| compound | symmetry | theory | density of electronic states at ε<sub>F</sub> [per eV per atom] |
|---|---|---|---|
| MgAg<sub>4</sub>Sn | Cmmm, #65 | r²SCAN | 0.26 |
| Ti2CAs | R3m | r²SCAN | 0.65 |
| LaIr<sub>3</sub>Sn<sub>2</sub> | P6/mmm, #191 | r²SCAN | 0.46 |
| ordered Hf<sub>0.25</sub>Zr<sub>0.75</sub>Sb | R3, #146 | r²SCAN | 0.42 |
| V<sub>4</sub>Cr<sub>3</sub>Co | Pmmm, #47 | r²SCAN | 0.49 |
| La6IrPt5 | C2/m | r²SCAN | 0.47 |
| WRh2Pd | Pmmn | r²SCAN | 0.66 |
| La<sub>2</sub>CoIr<sub>3</sub>Si<sub>4</sub> | P-4m2, #115 | r²SCAN | 0.60 |
| Hf<sub>6</sub>CrAl<sub>2</sub> | P-62m, #189 | r²SCAN | 0.75 |
| Ba<sub>6</sub>Bi<sub>2</sub>PS | P2<sub>1</sub>/c, #14 | r2SCAN+rVV10 | 0.39 |
| AuGaTe4 | C2/m | r2SCAN+rVV10 | 0.35 |
| Hf2Ir3Zn2 | C2/m | r²SCAN | 0.40 |
| ZrRhSi | Pnma, #62 | r²SCAN | 0.61 |
| Ti<sub>5</sub>GeSb<sub>2</sub> | I4/mcm, #140 | r²SCAN | 0.80 |
| SrSnGe | P3m1, #156 | r²SCAN | 0.059 |
| Y<sub>4</sub>PtSe<sub>3</sub> | I4/mmm, #139 | r²SCAN | 0.65 |